Simulation summary

With r2SCAN+U, we obtain for AgMnAuO4 (No. 74) a mean atomic spin moment of manganese including its induced spin density of 3 μ_B.
Calculations on Ag2RuCl6 (No. 2) with r2SCAN+rVV10 yield a mean atomic spin moment of ruthenium including its induced spin density of 2 μ_B.
Calculations on YFe2Ga2B (No. 123) with r²SCAN (remark: With all its spins parallel, the crystal lies 59 meV per spin above this order in r2SCAN, which is far more than in the model. So its spins don't follow the model, and none of these values can be relied on) yield a mean atomic spin moment of iron including its induced spin density of 1.98 μ_B.
With r²SCAN, we obtain for MnScInSe3 (P21/m) a mean atomic spin moment of manganese including its induced spin density of 4.79 μ_B.
Calculations on Na2NiZr(P2O7)2 (No. 1) with r2SCAN+U yield a mean atomic spin moment of nickel including its induced spin density of 2 μ_B.
With r²SCAN, we obtain for Sr2FeOsO6 (No. 225) a mean atomic spin moment of iron including its induced spin density of 4.64 μ_B and a mean atomic spin moment of osmium including its induced spin density of 2.58 μ_B.
With r²SCAN, we obtain for RhGeF6 (No. 2) a mean atomic spin moment of rhodium including its induced spin density of 1 μ_B.
With r2SCAN+U, we obtain for MnZr(AsO4)2 (I-4m2) a mean atomic spin moment of manganese including its induced spin density of 5 μ_B.
With r²SCAN, we obtain for Nd3MnAlS7 (P63) a mean atomic spin moment of manganese including its induced spin density of 4.92 μ_B.
Calculations on SrAg3Co4O12 (No. 204) with r²SCAN yield a mean atomic spin moment of cobalt including its induced spin density of 1.74 μ_B.
With r²SCAN, we obtain for NaAg2GaF8 (No. 12) a mean atomic spin moment of silver including its induced spin density of 1 μ_B.
With r²SCAN, we obtain for Ac2TcO6 (No. 14) a mean atomic spin moment of technetium including its induced spin density of 1 μ_B.
Calculations on Sr2CrRuO6 (No. 12) with r²SCAN yield a mean atomic spin moment of chromium including its induced spin density of 2.64 μ_B and a mean atomic spin moment of ruthenium including its induced spin density of 2.63 μ_B.
With r2SCAN+rVV10, we obtain for C8H18MnN16O6 (No. 2) a mean atomic spin moment of manganese including its induced spin density of 5 μ_B.
Calculations on CsTl2WBr8 (No. 10) with r²SCAN yield a mean atomic spin moment of tungsten including its induced spin density of 1 μ_B.
With r2SCAN+U, we obtain for CaMn(PO4)2 (P-3) a mean atomic spin moment of manganese including its induced spin density of 3 μ_B.